DFT results

PBE+D3 run on monoclinic Na5AgF6 [P2/m, monoclinic], uniaxially strained by +2.4% along [100] (remark: doubtful) finished: hole mass (harmonic mean over directions) = 9.335 m_e